DFT results

r²SCAN gives double perovskite MoO$_6$Sr$_2$Ti [Fm$\bar{3}$m, cubic] a formation enthalpy of -3.03 eV/atom. r2SCAN+rVV10 gives MnFe$_2$Si$_3$ (manganese iron silicide) [Cmmm, orthorhombic] a formation enthalpy of -0.20 eV/atom. PBEsol gives intermetallic MgCoSn [P4/nmm, tetragonal] a formation enthalpy of -0.15 eV/atom. r²SCAN gives intermetallic Zr$_8$In$_4$GaSn$_3$ [I4/mmm, tetragonal] a formation enthalpy of -0.45 eV/atom. r²SCAN predicts that intermetallic CrPt$_7$ [Fm$\bar{3}$m, cubic] has a formation enthalpy of -0.17 eV/atom. r²SCAN gives Pb5C3Ge2 [P3m1] a formation enthalpy of 1.07 eV/atom. HSE06 predicts that MnFe6 [C2/m] (remark: not the ground state; doubtful: it includes the strain energy of another functional's geometry) has a formation enthalpy of 0.63 eV/atom. WC predicts that intermetallic Co$_3$GaAl$_2$ [I4/mmm, tetragonal] (I4/mmm order with 67% unlike pairs) (remark: doubtful: it includes the strain energy of another functional's geometry) has a formation enthalpy of -0.51 eV/atom.